Calculated properties

Crystal  System  Theory  Remark  Shortest bond length Si-Si [Å]  Longest bond length Si-Si [Å]
(2×2) adatom and rest-atom reconstruction of bare Si(111)  surface Si atom (bonded to 4 Si; 2.1 Å below the adsorbate-free surface's top heavy atom; one of 2 alike) beside reacted HF (split into F (on Si) and H (on Si)), surface concentration Γ = 0.65 nm⁻²  r2SCAN+rVV10  the real surface's full reconstruction is left out; other products may be lower  2.31  2.40